DFT results

## caesium metaarsenite (C2/c, no. 15)
r2SCAN+rVV10 results
As EFG Vzz: -29.48 10²¹ V/m²
arsenic quadrupole asymmetry parameter: 0.75
As-75 NQR line position: 120.8 MHz
CQ(⁷⁵As): 221.7 MHz